Within r²SCAN+rVV10, the etch step (*O)3SiF + HF(g) + H2O(g) → (*O)2SiF2 + *OH + H2O(g) (HF breaking the Si-O back bond, with H2O as the proton's relay) on amorphous SiO2 surface with 1.4 free OH/nm² (at the Si that starts bonded to F at 1.58, O at 1.63, O at 1.63 and O at 1.65 Å, whose 1.65 Å bond breaks, 1.45 nm² cell) (remark: not checked against measurements; one patch of a glass that a learned potential made; one site of one small amorphous model; the surface is metastable, as it has a lower form) is found to have a co-adsorption energy of both molecules before reaction (negative if bound) of -1.20 eV and a reaction energy (from the separated reactants to the separated products, at the best site found) of -2.17 eV.
The etch step CHF3(g) → CHF2 (on 1 As) + F (on 1 Ga) (CHF3 breaking its C-F bond) on unpassivated In0.5Ga0.5As(110) surface (1.46 nm² cell) was studied in transition-state theory on RPBE//r²SCAN+rVV10 (remark: not checked against measurements; the alloy is an ordered stand-in), where its log10 of the rate of crossing the barrier in s⁻¹ (from the gas at 1 Torr, per free site, 25 °C) equals -25.5, its log10 of the rate of crossing the barrier in s⁻¹ (from the gas at 1 Torr, per free site, 250 °C) equals -13.8 and its log10 of the rate of crossing the barrier in s⁻¹ (from the gas at 1 Torr, per free site, 600 °C) equals -7.4.
Ge on Al's site in alpha-Al2O3 (space group R-3c) (net spin 1 μB at charge -2 and 0 μB at charge -3) was studied in HISS (remark: one charge is never the lowest (negative U); such values missed their lab check), where its vertical photoionization energy (electron release from charge -3) equals 2.74 eV and its vertical emission energy if radiative (hole capture at charge -3) equals 6.70 eV.
Within transition-state theory on RPBE//r²SCAN+rVV10, the ligand transfer F* + SiCl4 → Cl* + SiFCl3, which hands Cl to a top In atom (originally bonded to 6 F; already with 1 Cl in place of as many F) on (01-12) surface of InF3 (1.17 nm² cell) (remark: r2SCAN+rVV10 missed its lab check on barriers; a lower path may exist) is found to have a log10 of the rate of crossing the barrier in s⁻¹ (from the gas at 1 Torr, per free site, 150 °C) of -16.3, a log10 of the rate of crossing the barrier in s⁻¹ (from the gas at 1 Torr, per free site, 250 °C) of -12.9 and a log10 of the rate of crossing the barrier in s⁻¹ (from the gas at 1 Torr, per free site, 350 °C) of -10.6.